First-principles data

monoclinic Pb₂Sn₂TeS₂Se [Cm, #8] by r2SCANh (remark: doubtful: it includes the strain energy of another functional's geometry) → energy of mixing ΔE_mix (reference states: Pb₂Sn₂S₃Se and Pb₂Sn₂Te₃Se, both in space group Cm) 14.00 meV atom⁻¹